First-principles data

[HISS] Eu4SSe2Te (Cmmm): magnetic moment = 3.5 μB per atom
[r²SCAN] intermetallic ScMnNiRh (Pmmm): magnetic moment = 1.2 μB per atom
[SCAN+rVV10] copper nickel oxide (CuNiO2) (C2/m): magnetic moment = 0.2 μB per atom
[r2SCAN+SOC] Ti3AuN (Pm-3m), +3% biaxial strain in the (001) plane: magnetic moment = 0.2 μB per atom
[r2SCAN+rVV10] silver chromium bismuth bromide (AgCr2BiBr8) (I422) (remark: not the ground state): magnetic moment = 0.7 μB per atom
[r²SCAN] intermetallic Fe2CoIr6 (P-31m), +3% biaxial strain in the (0001) plane: magnetic moment = 0.9 μB per atom
[HSE06] intermetallic Mn7Pd (Im-3m): magnetic moment = 3.8 μB per atom
[WC] L12 VPd3, +0.75% uniaxial strain along [111] (remark: not the ground state; doubtful): magnetic moment = 0.3 μB per atom
[PBEsol] LiFeCl4 (Cmmm) (remark: doubtful: it relaxed to a cell whose proportions differ from the given one's by over 8%): magnetic moment = 0.0 μB per atom
[SOGGA] PbRuTeO6 (P312), -2% biaxial strain in the (0001) plane: magnetic moment = 0.2 μB per atom
[r2SCAN+rVV10] intermetallic MnRh2Ga (Fm-3m), -1.5% uniaxial strain along [001]: magnetic moment = 1.1 μB per atom
[HISS] intermetallic NiCo (Pm-3m): magnetic moment = 1.4 μB per atom [observed: NiCo (Fm-3m): saturation moment per atom 1.2 μB (extrapolated to 0 K and infinite field, magnetic induction)]
[AM05+U] lanthanum bismuth iron oxide (LaBiFe2O6) (R32): magnetic moment = 1.0 μB per atom
[GAM] BaOsAsO6 (P312) (remark: not the ground state): magnetic moment = 0.3 μB per atom
[r²SCAN] nickel tungsten oxide (NiWO4) (P-1) (remark: not the ground state; doubtful: two programs disagree under PBEsol): magnetic moment = 0.3 μB per atom
[HSE06] Zr3MnO (Pm-3m), -3% uniaxial strain along [110], other dimensions held: magnetic moment = 0.6 μB per atom
[HISS] Fe2Co2Al (R-3m): magnetic moment = 1.9 μB per atom
[vdW-DF-cx] Mg2V2I3Br5 (Cm) (remark: not the ground state): magnetic moment = 0.5 μB per atom
[HSE06] intermetallic Ti3Mg5 (Pmmm) (remark: doubtful: it relaxed to a cell whose proportions differ from the given one's by over 8%): magnetic moment = 0.5 μB per atom
[vdW-DF] iron tin fluoride (FeSnF6) (R-3): magnetic moment = 0.5 μB per atom
[LDA] intermetallic RuCoGa2 (P4/mmm), on the lattice of RuPtGa2: magnetic moment = 0.1 μB per atom
[LDA+U] copper titanium tin oxide (Cu2TiSnO6) (Pmm2) (remark: not the ground state): magnetic moment = 0.2 μB per atom
[LDA] intermetallic WNi4 (I4/mmm), on the lattice of WRh4: magnetic moment = 0.2 μB per atom
[r2SCAN+D3(BJ)] intermetallic BaIr (R-3m), at 4 GPa (remark: doubtful): magnetic moment = 0.0 μB per atom
[AM05] manganese cobalt phosphide (MnCo5P) (P4/mmm): magnetic moment = 0.3 μB per atom
[PBEsol+SOC] PuCl3 (P63/m): magnetic moment = 1.2 μB per atom
[PBEsol] cobalt gallium germanide (Co2GaGe) (Fm-3m): magnetic moment = 0.3 μB per atom
[MS-B86bl] iron tantalum telluride (FeTaTe3) (P2_1/m): magnetic moment = 0.4 μB per atom
[HISS] B2 MnPd, -1% biaxial strain in the (110) plane (remark: not the ground state): magnetic moment = 2.4 μB per atom
[HSE06] ZrCuAl (Imma): magnetic moment = 0.4 μB per atom
[PBEsol+SOC] half-Heusler VCoSb, at 2.5 GPa: magnetic moment = 0.3 μB per atom [observed: VCoSb (C1_b half-Heusler, F-43m) at ambient pressure: saturation moment per atom 0.06 μB]
[HSE06] intermetallic EuTi2Ir2 (I4/mmm): magnetic moment = 1.5 μB per atom